Simulation summary

[r²SCAN+rVV10] AlInNi2Pt2Ti2 (space group P-4m2): electronic density of states near the Fermi level (within about 0.2 eV) = 0.751 states/eV per atom
[r²SCAN] GaInTe2 (space group P4/mmm), under 3 GPa pressure: electronic density of states near the Fermi level (within about 0.2 eV) = 0.418 states/eV per atom, unscreened plasma energy averaged over polarisation directions = 6.151 eV, Drude ħω_p (ab-plane component) = 6.164 eV, free-carrier plasma energy in the c direction = 6.125 eV, mean ρ_0 × λ over crystal directions = 13.25 10⁻¹⁶ Ω m², (ρλ)_ab = 13.30 10⁻¹⁶ Ω m²
[r²SCAN+SOC] Cu2PdSn4 (space group R-3m): electronic density of states near the Fermi level (within about 0.2 eV) = 0.349 states/eV per atom
[optB88-vdW] Al2C2MoNb3 (space group P3m1): electronic density of states near the Fermi level (within about 0.2 eV) = 0.395 states/eV per atom
[HSE06] CuGa2LaZn (space group I-4m2): electronic density of states near the Fermi level (within about 0.2 eV) = 0.316 states/eV per atom
[GGA-PBEsol] Ca3GaN3 (space group P4/mmm): electronic density of states near the Fermi level (within about 0.2 eV) = 0.228 states/eV per atom, modulus of rigidity (Hill average) = 45.61 GPa, VRH Young's modulus = 114.6 GPa, C11 = 143.9 GPa, C12 = 36.47 GPa, C13 = 48.05 GPa
[mBEEF] NiPt2Ru3 (space group P4/mmm), ε_biax = +1.5% in the (100) plane: electronic density of states near the Fermi level (within about 0.2 eV) = 1.142 states/eV per atom, E(ε) − E(0) = 9.584 meV per atom, average in-plane stress (tensile positive) = 7.471 GPa
[GGA-PBEsol] BaCu (space group R-3m): electronic density of states near the Fermi level (within about 0.2 eV) = 0.640 states/eV per atom, free-carrier plasma energy in the c direction = 2.552 eV, mean ρ_0 × λ over crystal directions = 27.85 10⁻¹⁶ Ω m², (ρλ)_ab = 25.02 10⁻¹⁶ Ω m², ρλ along the c-axis = 35.98 10⁻¹⁶ Ω m²